Calculated properties

orthorhombic Ge6 Mo2 Si2 Ti1 W1 [Imm2]
functional: DFT-r2SCAN
electronic density of states near the Fermi level (within about 0.4 eV): 0.305 states/eV per atom